Sc₄FeGa, (010)-cut slab, about 12 Å thick, orientation given in the ordered crystal's axes, with magnesium in place of the outermost scandium by r²SCAN => calculated bandgap 0.00 eV
CsNaPo (100) (space group P4/nmm, tetragonal), 10.7 Å thick by HSEsol => calculated bandgap 1.99 eV
Sn₂PtS₆ (space group R3̄, rhombohedral) by sX-LDA => calculated bandgap 1.96 eV
BaCdBiF, (100)-cut slab, about 9 Å thick, orientation given in the ordered crystal's axes, with antimony in place of the outermost bismuth by HSE => calculated bandgap 1.12 eV
Ti₂TaFe (space group P4/mmm, tetragonal) by HSE => calculated bandgap 0.00 eV
CsIF (space group I4/mmm, tetragonal) by optB86b-vdW => calculated bandgap 1.80 eV
FeRuCoNi (space group Fmmm) by HISS => calculated bandgap 0.00 eV
Mg3SeTe2 (space group Cc) by HSE => calculated bandgap 3.15 eV
Co₂NiPt₇Pd₂ (space group I4mm, tetragonal) by PBEsol+DMFT => calculated bandgap 0.00 eV
MgAl2Se4 (space group I-42m) by DD-r2SCANH => calculated bandgap 3.69 eV
ordered Zr₀.₅Ti₁.₅Ge (100) (space group I4mm, tetragonal), 7.4 Å thick by HSE => calculated bandgap 0.00 eV
La3BiSe2 (space group P-3m1) by SCAN+rVV10 => calculated bandgap 0.00 eV